{"compound": "HfTiN2", "space_group": "P-6m2", "system": "W substituting for Ti, 1 in 9", "method": "DFT (PBE)", "remark": "doubtful: it includes the strain energy of another functional's geometry", "substitution energy E_sub [eV]": 2.80}
{"compound": "CuAl2S4", "system": "Sn_Al (4-fold site) in a sheet, 1 in 8", "method": "MACE-MPA-0 (machine-learned potential)", "substitution energy E_sub [eV]": 2.73}
{"compound": "Sn2S2SeTe", "space_group": "P3m1, no. 156", "system": "Sb_Te, under +1% of biaxial strain in the (0001) plane (on the ordered crystal's own axes), 1 in 4", "method": "PBE+D3(BJ)", "substitution energy E_sub [eV]": 0.57}
{"compound": "CrB", "space_group": "Cmcm", "system": "Cu substituting for Cr, 1 in 12", "method": "AM05", "remark": "doubtful: it includes the strain energy of another functional's geometry", "substitution energy E_sub [eV]": 1.94}
{"compound": "wurtzite carborundum", "system": "N_C, 1 in 18", "method": "r2SCAN meta-GGA", "substitution energy E_sub [eV]": 0.79}
{"compound": "copper silver sulfide", "space_group": "Cmcm, no. 63", "system": "Zn_Cu, 1 in 8", "method": "DFT (PBE)", "substitution energy E_sub [eV]": 0.41}
{"compound": "CoAl3", "space_group": "P4/mmm, no. 123", "system": "Au_Co, 1 in 8", "method": "r2SCAN meta-GGA", "substitution energy E_sub [eV]": 0.87}
{"compound": "ordered TiGa0.75Al0.25", "space_group": "Pmmm, no. 47", "system": "Sn_Ga (site 1 of 3), 1 in 12", "method": "DFT (PBE)", "remark": "doubtful: it includes the strain energy of another functional's geometry", "substitution energy E_sub [eV]": 0.80}